Compound, Space group, Case, observed, Functional, Remark, Theoretical band gap [eV]
zinc-blende indium phosphide, "F-43m, No. 216", "+1.5% [001] uniaxial strain, lateral dimensions fixed", "unstrained InP (zincblende, F-43m): band gap 1.34 eV (300 K)", HSE06, -, 1.16
CaC2-I, I4/mmm, -, -, PBEsol, -, 1.02
GaBP2, "P3m1, No. 156", "biaxial ε∥ = -1%, (0001) plane", -, LDA, doubtful: the gap is so narrow that the bands may be crossed or inverted, 0.11
WSiC2, "P-4m2, No. 115", with the lattice vectors of TiSiC2, -, vdW-DF-cx, -, 0.00